First-principles data

With PBEsol, we obtain for Al substituting for Ge (site 6 of 6) in Sn2Ge3 [Cm] (1 in 18) a ΔE_sub of 0.29 eV.
Calculations on S substituting for As in Al2PAs [P-4m2] (1 in 8) with LDA yield a ΔE_sub of -0.31 eV.
With PBEsol, we obtain for Cd substituting for Sb in TiSb2 [I4/mcm] (1 in 16) a ΔE_sub of 1.20 eV.
With optB86b-vdW, we obtain for a Pb-for-Sb substitution (Pb_Sb) (6-fold site) in CaSb2 [P2_1/m] (1 in 16) (remark: doubtful: it includes the strain energy of another functional's geometry) a ΔE_sub of 0.37 eV.
Calculations on a Br-for-Te substitution (Br_Te) (site 2 of 3) in ordered PtTe1.75S0.25 [P3] (1 in 21) with PET-MAD-S 1.6 (machine-learned potential) (remark: doubtful: it includes the strain energy of another functional's geometry) yield a ΔE_sub of 0.58 eV.
Calculations on a Li-for-Pb substitution (Li_Pb) (site 6 of 6) in Pb6SSe3Te2 [P3m1] (1 in 18) with MACE-MPA-0 (machine-learned potential) yield a ΔE_sub of -0.62 eV.
With r²SCAN+D3(BJ), we obtain for an Al-for-Si substitution (Al_Si) (site 5 of 5) in ordered TiSi0.875Ge0.125 [P2/m] (1 in 14) (remark: doubtful: it includes the strain energy of another functional's geometry) a ΔE_sub of 0.07 eV.
With PBEsol, we obtain for As substituting for Si in La3Si2 [P4/mbm] (1 in 12) a ΔE_sub of -1.30 eV.
Calculations on Rb-site K in vacancy-ordered double perovskite rubidium hexabromostannate (1 of 8 replaced) with PBEsol yield a ΔE_sub of 0.18 eV.
With LDA, we obtain for a Zn-for-Ga substitution (Zn_Ga) (site 2 of 4) in ordered GaSe0.75S0.25 [P3m1] (1 in 16) (remark: doubtful: it includes the strain energy of another functional's geometry) a ΔE_sub of 0.44 eV.
With LDA, we obtain for a S-for-Se substitution (S_Se) (site 3 of 3) in In3GaTeSe3 [P3m1] (1 in 12) (remark: doubtful: it includes the strain energy of another functional's geometry) a ΔE_sub of -0.24 eV.
With MACE-MPA-0+D3(BJ) (machine-learned potential), we obtain for a S-for-I substitution (S_I) in Cs3RbBr2I2 [R-3m] (1 in 8) a ΔE_sub of 2.14 eV.
Calculations on a Ta-for-Nb substitution (Ta_Nb) in Nb2CP MAX phase (1 in 16) with PET-OMAD-S (machine-learned potential) yield a ΔE_sub of 0.03 eV.
Calculations on Br substituting for Se (next to 4 Zn) in CdZn3Se4 [Pmm2] (under +1.2% of biaxial strain in the (100) plane ({110} on the underlying cubic axes), 1 in 16) with PBEsol (remark: doubtful: it includes the strain energy of another functional's geometry) yield a ΔE_sub of 0.77 eV.
With PBEsol, we obtain for a Ni-for-Cr substitution (Ni_Cr) in CrF3 [R-3c] (1 in 8) a ΔE_sub of 3.65 eV.
With PBEsol, we obtain for a Ga-for-Al substitution (Ga_Al) (4-fold site) in Al2NP [R3m] (1 in 26) (remark: doubtful: it includes the strain energy of another functional's geometry) a ΔE_sub of 0.68 eV.